Calculated properties

HfSeS (space group P3m1, no. 156), carriers: holes
functional: PBEsol, with HSE06's band energies
acoustic phonons' share of the holes' resistance, to the nearest 5%: 0.0 %
holes' density-of-states mass on HSE06's bands: 0.49 mₑ

LuHSe (space group P-6m2, no. 187), carriers: holes
functional: PBEsol, with HSE06's band energies
acoustic phonons' share of the holes' resistance, to the nearest 5%: 0.0 %
holes' density-of-states mass on HSE06's bands: 0.31 mₑ